DFT results

crystal, symmetry, case, functional, defect formation energy [eV]
GaAl2N3, P4/nmm, "neutral interstitial N (N_i), 48-atom cell, from the pure elements", SevenNet-l3i5 (machine-learned potential), 2.69
LiMgCl2Br, P21/m, "neutral vacancy on the Li sublattice (VLi), 30-atom cell, from the pure elements", r2SCAN, 4.89